GaZnAg (space group C2/m) by DFT-r2SCAN => Ag-4d N(EF) per eV per Ag atom 0.051, Zn-3d N(EF) per eV per Zn atom 0.010, Ga-4s N(EF) per eV per Ga atom 0.079, Ga-4p N(EF) per eV per Ga atom 0.46
CsCrP2OS6 (space group C2) by r2SCAN+rVV10 => energy above the convex hull 184 meV/atom, cohesive energy of the solid 3.81 eV atom⁻¹, crystal density 2.76 g/cm^3
Cu₃K₃As₂ (space group R3̄m) by DFT-r2SCAN => energy above the convex hull 0.0 meV/atom, cohesive energy of the solid 2.89 eV atom⁻¹, crystal density 3.89 g/cm^3
PmHBr2 (space group R3m) by r2SCAN+rVV10 => energy offset between the first and second valence bands 0.99 eV
Zn2InGa5 (space group Immm) by DFT-r2SCAN => imaginary part of the dielectric constant due to interband transitions at 0.5 eV 135, imaginary part of the dielectric constant due to interband transitions at 0.75 eV 129, imaginary part of the dielectric constant due to interband transitions at 1 eV 100, imaginary part of the dielectric constant due to interband transitions at 1.25 eV 93, imaginary part of the dielectric constant due to interband transitions at 1.5 eV 67, imaginary part of the dielectric constant due to interband transitions at 2 eV 32
CdNaCs₂F₆ (space group Fm3̄m) by DFT-r2SCAN => EFG Vzz (Cs) 0.00 ×10²¹ V/m², EFG Vzz (Na) 0.00 ×10²¹ V/m², EFG Vzz (Cd) 0.00 ×10²¹ V/m², EFG Vzz (F) 12.9 ×10²¹ V/m², EFG asymmetry parameter η at the F site 0.00
CsEuS₂O₈ (space group P3̄), 151Eu Mössbauer parameters by DFT-r2SCAN => Eu isomer shift δ (vs. EuF₃) 0.6 mm/s
SnAg₂La (space group Fm3̄m) by DFT-r2SCAN => calculated band gap with SOC 0.00 eV